First-principles data

Within HSE06 on r²SCAN geometries, a Zn atom (neighbours O at 1.85, 1.93 and 2.28 Å; H at 1.64 Å; nearest metal Zn at 2.63 Å; 1.64 Å from the defect) at an O vacancy holding one H (charge -1; as H on metal; the missing O was bonded to 1 In, 1 Ga and 2 Zn; nearest metals Zn at 1.8 Å, Zn at 1.9 Å, Ga at 2.1 Å, In at 2.4 Å and In at 3.4 Å) in amorphous In-Ga-Zn-O (In:Ga:Zn = 2:3:1) (remark: such values missed their lab check; a learned potential made the glass; metals trap two of the electrons, and in HSE06 such forms are almost never as stable as charge +1) is found to have a QCC C_Q for Zn-67 of 38.0 MHz and an electric field gradient asymmetry parameter of 0.71.